FeCo4Ni [P3m1] | PBEsol+DMFT | largest screened d-shell local moment in the paramagnetic phase: 1.650 μ_B | highest instantaneous on-site magnetic moment of the d electrons: 2.337 μ_B | quasiparticle mass enhancement factor m*/m_b: 2.375